Computed values

Calculations on tetragonal Rh3Pt(100) surface in I4/mmm (9.5 Å film) with HSE yield a work function φ of 5.34 eV. With HSE, we obtain for the (110) surface of Fe5Pt2PdNi2 in P4/mmm (3.7 Å film) a work function φ of 4.70 eV. Calculations on hexagonal Mg3Pt2PdGa3(10-10) surface in P-62m (12.0 Å film) with r2SCAN+D3(BJ)-ATM yield a work function φ of 3.99 eV. With r2SCAN+rVV10, we obtain for tetragonal MoRh2Zn(110) surface in P4/mmm (3.9 Å film) a work function φ of 4.73 eV.